## La3Ga in Pm-3m
r²SCAN results
atomic volume: 30.0 A^3/atom

## Sc3ZrIr in C2/m, monoclinic
r²SCAN results
atomic volume: 21.1 A^3/atom

## Ba2Ir2As2N in P-1
r²SCAN results
atomic volume: 22.5 A^3/atom

## CaZn in Pnma, orthorhombic
r²SCAN results
atomic volume: 26.3 A^3/atom